First-principles data

| Compound | Symmetry | Case | Method | Remark | Result |
|---|---|---|---|---|---|
| CaScTaPt<sub>2</sub> intermetallic | I-4m2, No. 119 | - | GGA-PBEsol | - | DOS near E<sub>F</sub> (about ±0.2 eV) 0.554 states/eV per atom; arithmetic mean of the Voigt and Reuss shear moduli 40.39 GPa; Hill-averaged Young's modulus 109.3 GPa; elastic stiffness c11 195.7 GPa; elastic stiffness c12 78.24 GPa; elastic stiffness c13 100.8 GPa |
| ScTi<sub>2</sub>PtN (scandium titanium platinum nitride) | I4/mcm, No. 140 | - | GGA-PBEsol | doubtful: the average over energy may be far from the value at the Fermi level itself, and can even change the other way | DOS near E<sub>F</sub> (about ±0.2 eV) 0.453 states/eV per atom |
| ordered Hf<sub>3</sub>Te<sub>0.5</sub>Se<sub>1.5</sub> | Amm2, No. 38 | under biaxial strain of +1.5% in the (001) plane | optB88-vdW | - | DOS near E<sub>F</sub> (about ±0.2 eV) 0.377 states/eV per atom |
| TaNb3Ni2 | Amm2 | -2.4% biaxial strain in the (100) plane | GGA-PBEsol | - | DOS near E<sub>F</sub> (about ±0.2 eV) 0.818 states/eV per atom; strain energy per atom 7.908 meV atom⁻¹; average in-plane stress (tensile positive) -3.044 GPa |
| B19 VPt | - | under uniaxial strain of +1.6% in the [010] direction, other dimensions fixed | GGA-PBEsol | - | DOS near E<sub>F</sub> (about ±0.2 eV) 0.985 states/eV per atom; avg. Fermi velocity v<sub>F</sub> 3.094 10⁵ m/s; strain energy per atom 5.872 meV atom⁻¹; σ<sub>uniaxial</sub> (tensile > 0) 8.262 GPa |
| ZrTaSnS<sub>6</sub> (zirconium tantalum tin sulfide) | P3m1, No. 156 | pressure: 1 GPa | HSE06+D3(BJ) | - | DOS near E<sub>F</sub> (about ±0.2 eV) 0.222 states/eV per atom |
| Zr<sub>3</sub>PtNi<sub>2</sub>Zn<sub>3</sub> intermetallic | P-62m, No. 189 | - | HSE | - | DOS near E<sub>F</sub> (about ±0.2 eV) 0.520 states/eV per atom |
| ScZrGe | P4/nmm | - | BEEF-vdW | - | DOS near E<sub>F</sub> (about ±0.2 eV) 0.742 states/eV per atom |
| WPt<sub>2</sub>Ni intermetallic | I4/mmm, No. 139 | - | r²SCAN | - | DOS near E<sub>F</sub> (about ±0.2 eV) 0.638 states/eV per atom; avg. Fermi velocity v<sub>F</sub> 3.697 10⁵ m/s; orientationally averaged unscreened plasma frequency 4.345 eV; in-plane Drude plasma frequency 4.783 eV; unscreened plasma frequency along c 3.299 eV; orientation-averaged ρλ product 11.62 10⁻¹⁶ Ω m² |
| CuSnSeS2 | C2/m | - | r2SCAN+rVV10 | - | DOS near E<sub>F</sub> (about ±0.2 eV) 0.445 states/eV per atom |
| Lu<sub>2</sub>ZrIn intermetallic | P4/mmm, No. 123 | keeping the Sc<sub>2</sub>ZrIn lattice | GGA-PBEsol | - | DOS near E<sub>F</sub> (about ±0.2 eV) 0.946 states/eV per atom |
| Sn<sub>2</sub>Pb<sub>3</sub>Si<sub>3</sub> (tin lead silicide) | Cmm2, No. 35 | under biaxial strain of +1% in the (001) plane | r2SCAN+rVV10 | - | DOS near E<sub>F</sub> (about ±0.2 eV) 0.119 states/eV per atom |